Calculated properties

Crystal  Symmetry  Case  lab value  Theory  Remark  Result
Sr2FeReO6  I4/m  Ba_Sr defect, 1 out of 6  -  r²SCAN+rVV10  doubtful  density of states within about 0.4 eV of the Fermi energy 0.220 states/eV per atom; spin polarisation near the Fermi level -99.44 %; total spin moment per cell 9 Bohr magnetons; largest atomic spin magnetic moment 3.848 Bohr magnetons
Mg4Co  C2/c  -  -  PBEsol+DMFT  -  largest persistent d-electron local moment in the paramagnet 0.582 Bohr magnetons; largest instantaneous d-shell magnetic moment 1.364 Bohr magnetons; mass enhancement m*/m 1.976
scheelite-type YVO4  -  -  YVO4 (I41/amd): band gap = 3.8 eV  DFT (r2SCAN)  -  theoretical electronic band gap 3.18 eV
Mg4Sc6HfZr  I4/mmm  -  -  DFT-LDA  -  volume 21.9 Å³ per atom
UPtGe  Imm2  -  -  hybrid DFT (HSE06)  -  theoretical electronic band gap 0.00 eV
InSeF  C2/m  sheet, 2 layers  -  HSE06+D3  -  theoretical electronic band gap 2.60 eV
Hf2ZrTiO8  C2/m  -  -  GW (G0W0@r²SCAN)  -  theoretical widest DOS gap near the Fermi level EF 4.130 eV; theoretical ε(lowest unoccupied) − ε(highest occupied) 4.130 eV
Li2Ga22Ge3  P1  far configuration  -  DFT (PBEsol)  -  density of states within about 0.4 eV of the Fermi energy 0.369 states/eV per atom
HfZrN2  P-6m2  -  -  hybrid DFT (HSE06)  doubtful: it includes the strain energy of another functional's geometry  enthalpy of formation -1.78 eV/atom
PtAgHg3Cu3  Pmmm  -  -  SevenNet-0 (machine-learned potential)  -  volume 17.0 Å³ per atom
Fr2HCl  R-3m  -  -  HSEsol  -  theoretical direct band gap 3.827 eV
InGa2AlAs4  Amm2  -  -  DFT (r2SCAN)  -  length of lattice vector a 4.084 angstrom; b-axis lattice constant 8.167 angstrom; c-axis lattice parameter 11.59 angstrom
Sr2SeBr2  R-3m  2D sheet, N = 2 layers  -  r²SCAN+D3(BJ)  -  cleavage energy Ecl 0.18 J/m2
Pd3AsSe  C2/m  -  -  DFT (r2SCAN)  -  volume 17.9 Å³ per atom
Ta2Si  I4/mcm  Ti substituting for Ta, 1 in 16  -  r²SCAN+D3(BJ)  -  density of states within about 0.4 eV of the Fermi energy 0.541 states/eV per atom
SrLa2InN  P4/mmm  V_Sr⁰ defect, 30-atom supercell, referenced to the pure elements  -  DFT (PBEsol)  -  energy of formation 1.97 eV